Within GGA-PBEsol, Ge5Si in P3m1 (-0.8% uniaxial strain along [0001]) is found to have a volume of 22 Å³/atom.

orthorhombic CoPt₂Cu in Pmmm was studied in EAM (force field), where its shear modulus (Hill average) equals 59.70 GPa, its Young's modulus (Hill average) equals 163.9 GPa, its Poisson's ratio (Hill average) equals 0.373, its longitudinal speed of sound in a polycrystal equals 4.218 km/s, its transverse speed of sound in a polycrystal equals 1.898 km/s and its elastic Debye temperature equals 272.1 K.

Y4AsP2Te in Cmmm was studied in LDA, where its density of states within about 0.2 eV of the Fermi level equals 0.227 states/eV per atom.

rhombohedral Zr₂In₂N in R-3m was studied in r²SCAN, where its volume equals 19 Å³/atom.